Computed values

An In atom (bonded to 6 O at 2.09 to 2.41 Å) in amorphous mixed oxide of indium, gallium and zinc in the atomic proportions 10:1:1 (defect-free quenched configuration #2) was studied in r2SCAN with semicore states (remark: such values missed their lab check, which had only other elements; a learned potential made the glass), where its quadrupole coupling constant C_Q of ¹¹⁵In equals 221 MHz. Within optB88-vdW//rev-vdW-DF2, CH2CH2OH(ad) on a Ru(0001) slab preloaded with 1.9 C5H4Et groups per nm² (surface cell area 1.59 nm²) (remark: the same calculation in rev-vdW-DF2 missed its lab check on clean surfaces) is found to have a ΔE_f (vs. CH4(g), H2O(g), H2(g)) of 1.40 eV. Within rev-vdW-DF2 with HSE06 band edges, H replacing C in β-silicon carbide (μ_i = μ_i(pure element) for every species) (remark: not checked against measurements) is found to have a midgap formation energy of 3.61 eV and a ground-state defect charge for E_F − E_V = E_g/2 of 1 e. Within r2SCAN with HSE06 band edges, interstitial Cl in rutile TiO2 (P42/mnm) (in the growth that favours it most, with chemical potentials relative to the elements of -1.2 eV for Cl) (remark: a lower state may be missing; the guest may have taken a host atom's site; not checked against measurements) is found to have a formation energy in the +1 charge state with the Fermi level at the valence band maximum of 4.11 eV, a formation energy in the -1 charge state with the Fermi level at the valence band maximum of 7.52 eV and a midgap formation energy of 5.80 eV. An O atom (bonded to 2 Ga and 1 Zn; 2.80 Å from the defect) at an O vacancy holding two H (charge 0; as two H on metals; the missing O was bonded to 1 Ga and 3 Zn; nearest metals Zn at 1.7 Å, Zn at 1.9 Å, Zn at 2.5 Å, Ga at 3.1 Å and In at 3.4 Å) in amorphous form of InGaZnO4 was studied in r2SCAN (remark: such values missed their lab check; a learned potential made the glass), where its ¹⁷O NMR quadrupolar coupling parameter C_Q equals 3.30 MHz and its EFG asymmetry parameter η equals 0.72. Within rev-vdW-DF2, a 3-layer stack of α-In2Se3 (fourfold side down) in AbBcA CbBaC AbBcA stacking (stacking listed bottom to top, anions in uppercase) (remark: not checked against measurements; rough, as the gap is nearly or fully closed) is found to have an interlayer spacing between layers 1 and 2 from the bottom (nearest atomic planes) of 2.962 Å and an interlayer spacing between layers 2 and 3 from the bottom (nearest atomic planes) of 2.958 Å. a pair of neutral Sc and Y atoms in vacuum (lowest electronic state found, head-on collision, vs. center-of-mass energy) was studied in scalar-relativistic ωB97M-V (remark: not checked against measurements), where its apsis of the collision at 1000 eV equals 0.565 Å and its apsis of the collision at 3000 eV equals 0.3879 Å. Within transition-state theory on ωB97M-V//r2SCAN+rVV10, the reaction Hf(NMe2)4 → HfC8H24N4(H)* (in which the surface's O-H bond parts, with what it took from the surface in brackets; Hf(NMe2)4 = tetrakis(dimethylamido)hafnium) at a full inhibitor layer of (diethylamino)trimethylsilane (bound by SiMe3(NEt2) + H* → SiC3H9* + C4H11N; 2.5 per nm²) on amorphous HfO2 with 6.7 OH per 100 Å² of surface (cell footprint 1.19 nm², gas pressure set to 10 Pa) (remark: not checked against measurements; a product has no bond to the surface, and might desorb; one patch of a glass that a learned potential made; the product can fall back, so it assumes a further step that takes 1 s; with estimated vibrations) is found to have a common logarithm of the net per-site reaction rate in s⁻¹ at 150 °C, competition from other reactions ignored of -12.5, a common logarithm of the net per-site reaction rate in s⁻¹ at 250 °C, competition from other reactions ignored of -14.1 and a common logarithm of the net per-site reaction rate in s⁻¹ at 350 °C, competition from other reactions ignored of -15.2. The C-O pair (interstitial C and interstitial O) in tetragonal CuAl2 (copper dialuminide) (I4/mcm) (theta phase, supercell of 96 atoms when defect-free) was studied in r2SCAN, where its C–O separation in the most stable configuration found equals 3.50 Å. rutile TiO2–SiO2 with (100) superlattice ordering (period: 3 + 3 cation planes, stress: zero, space group: P2/m) was studied in PBEsol (remark: not checked against measurements), where its theoretical bandgap equals 1.5 eV. a single Pt adatom on clean GaN(10-10) was studied in transition-state theory on rev-vdW-DF2 with r2SCAN+rVV10's prefactor (remark: the same calculation in r2SCAN+rVV10 missed its lab check on barriers), where its hopping rate per path in the second easiest direction at 25 °C equals 9e-12 s⁻¹, its hopping rate per path in the second easiest direction at 100 °C equals 4.6e-07 s⁻¹, its hopping rate per path in the second easiest direction at 250 °C equals 0.11 s⁻¹ and its hopping rate per path in the second easiest direction at 400 °C equals 100 s⁻¹. Within ωB97X-D3(BJ), gaseous Zr(CH3)F3 is found to have a molecular dipole moment of 1.11 D. Within rev-vdW-DF2, the reaction C2H2* → CHC* + H* on Si-terminated tetragonal WSi2(112) is found to have a length of the breaking C-H bond in the transition state of 1.74 Å, an abs(ν_imag) at the TS, rigid slab of 917 cm^-1, a total net Bader charge of the adsorbed species in the TS geometry of -2.29 e and a ZPE difference between transition state and initial state of -0.15 eV. Al impurity replacing Hf at the 180° DW on (010) in the polar o-phase (Pca2_1) of Hf0.5Zr0.5O2 (with the tetragonal pattern reversed and the polar layers in register, which is locally Pbca, cations ordered in planes that alternate along c, at +1% biaxial strain across the polar axis, charge -1, defect at (0, 0, 0) of the non-polar parent's cell, one defect per 53 Å² of wall) was studied in PBEsol on r2SCAN+rVV10 geometries (remark: not checked against measurements; uncorrected for its images' field, which can attract the wall), where its domain-wall binding energy of the defect (positive = bound) equals 0.001 eV and its absolute energy difference between the two domains equals 0.000 eV. Within ωB97M-V//ωB97X-D3(BJ), gaseous Ru(Me-amd) (name: (N,N'-dimethylacetamidinato)ruthenium) (remark: a ground state's spin is unsure) is found to have a ΔE_elec (doublet − quartet) of 0.05 eV. Within r2SCAN-D4/SMD//B3LYP-D4, HCl-induced splitting of GeH2(OH)-SGeH3 (GeS2 model cluster) at its Ge–S bond under aqueous conditions (adduct-free direct pathway, 1 M etchant as a preformed complex, 3 added explicit waters) (remark: this method missed its lab check) is found to have a ΔG of the reactant complex vs. separated reactants (25 °C) of 13.0 kJ mol⁻¹, a relative free energy of the TS (Ge-Cl formation, Ge-S cleavage and H transfer, separated reactants = 0, 25 °C) of 56.7 kJ mol⁻¹ and a Gibbs free energy change from the separated reactants to the product complex at 25 °C of 30.3 kJ mol⁻¹. a shorted capacitor of wurtzite AlN (0001) between TiN(110) electrodes (8 cation planes thick, rock-salt TiN strained to fit the film, abrupt single-domain model) was studied in r2SCAN+rVV10 (remark: this method missed its lab check; the electrode is strained by up to 6.0%; includes any change in the interface's bonding), where its change in electron Schottky barrier height on polarization reversal (P away from minus toward the electrode) equals 1.46 eV, its switching-induced shift of the electron injection barrier, extrapolated to a thick film (P away from minus toward the electrode) equals 1.55 eV and its eff. screening length equals 0.051 Å. W replacing Al in α-aluminum oxide (R-3c) (+3 charge state, 1 × 10²⁰ defects per cm³, excluding phonon scattering by free carriers) was studied in PBEsol (partly with r2SCAN force constants) + T-matrix and Boltzmann transport (remark: the same calculation in r2SCAN missed its lab check on dopants that give free carriers; the defect's scattering is probably a little low), where its average phonon-defect scattering rate at 2 THz equals 8.9 ns⁻¹, its average phonon-defect scattering rate at 3 THz equals 310 ns⁻¹, its average phonon-defect scattering rate at 4 THz equals 350 ns⁻¹, its average phonon-defect scattering rate at 6 THz equals 180 ns⁻¹, its average phonon-defect scattering rate at 8 THz equals 220 ns⁻¹ and its average phonon-defect scattering rate at 12 THz equals 210 ns⁻¹. gaseous Hf(OEt)⁺ (singlet, cation of: ethoxohafnium) was studied in B2GP-PLYP-D3(BJ)//ωB97X-D3(BJ), where its S–T gap E_triplet − E_singlet (without ZPVE) equals 0.57 eV. Within optB88-vdW//rev-vdW-DF2, the reaction Ta((CH3)3CN)(CH3NCH2)(N(CH3)2)2* → Ta((CH3)3CN)(N(CH3)2)2* + CH3NCH2* on N-terminated ε-TaN(10-11) (remark: the same calculation in rev-vdW-DF2 missed its lab check) is found to have an activation barrier relative to the adsorbed reactant of 0.26 eV. A surface Si atom (bonded to 3 O, and to O of the adsorbate; 1.3 Å below the adsorbate-free surface's top heavy atom) beside reacted benzaldehyde (inserted into a surface Si-O bond) on a-SiO2 functionalized with OH at 4.1 groups/nm² (0.69 nm⁻² coverage) was studied in r2SCAN+rVV10 (remark: one small patch, and a learned potential made the glass; the surface is metastable, as it has a lower form; other products may be lower), where its min. Si-O bond distance equals 1.59 Å, its length of the longest silicon–oxygen bond equals 1.64 Å and its Si–O bond length to the adsorbate equals 1.64 Å. wurtzite AlN with Gd on 16.7% of the cation sites (stress-free, one quasi-random Al40Gd8N48 cell, single domain) was studied in r2SCAN+rVV10 (remark: not checked against measurements), where its piezoelectric constant e33 equals 1.58 C/m2, its piezoelectric constant e31 equals -0.69 C/m2, its piezoelectric constant e15 equals -0.41 C/m2 and its e31,f equals -1.29 C/m2. Within optB88-vdW//rev-vdW-DF2, a SiHI3 surface species on C54-TiSi2(131) with Si and Ti in the outermost layer (axis lengths a < b < c) (remark: the same calculation in rev-vdW-DF2 missed its lab check; an adsorbate has partly split; some starts fell apart, so it may be short-lived) is found to have an E_ads (negative if bound) of -2.60 eV and a ΔE_f (vs. HI(g), SiH4(g), H2(g)) of -4.66 eV. Within r2SCAN, substitutional N on the O site in amorphous In-Zn-O (In:Zn = 1:1) (site: O, original first shell: 3 Zn at 1.97/1.98/2.02 Å + 1 In at 2.21 Å) (remark: a learned potential made the glass; not checked against measurements, and a related check on crystals missed; a single hole may be bound too weakly; one site in one model) is found to have a (+/0) level's depth below the conduction band minimum of 0.60 eV, a (0/−) level's depth below the conduction band minimum of 0.28 eV, a (+/0) level relative to the valence band maximum of 0.23 eV and a (0/−) level relative to the valence band maximum of 0.56 eV.